Simulation summary

At the transition-state theory on r2SCAN+rVV10 (no better than guessing on published processes) level, the initial uptake of (2,4-dimethylpentadienyl)(ethylcyclopentadienyl)ruthenium after the inhibitor butanethiol (100 Pa; a layer with a one-molecule gap in each cell wherever it stays) on clean TiN(100) vs. a-SiO2 with 4.1 OH/nm² (P_prec = 10 Pa) (remark: this method missed its lab check on sticking probabilities; first steps on ideal surfaces, not a film's selectivity; one patch of a glass that a learned potential made; the limits are for a further step that takes 1 s or no time; the slab has a lower form; this approach missed its lab check on selectivity; uptake on SiO2 is rough; uptake on TiN(100) may be too low) shows a lower limit of the base-10 logarithm of the rate of uptake on TiN(100) relative to that on SiO2 at 150 °C of -76.3, a lower limit of the base-10 logarithm of the rate of uptake on TiN(100) relative to that on SiO2 at 250 °C of -55.7, a lower limit of the base-10 logarithm of the rate of uptake on TiN(100) relative to that on SiO2 at 350 °C of -47.7, an upper bound of the log10 uptake-rate ratio of TiN(100) to SiO2 at 150 °C of -60.0, an upper bound of the log10 uptake-rate ratio of TiN(100) to SiO2 at 250 °C of -48.8 and an upper bound of the log10 uptake-rate ratio of TiN(100) to SiO2 at 350 °C of -42.0.